rhombohedral H1 P3 Si5 [R3m] | HSE06 | calculated bandgap energy: 1.47 eV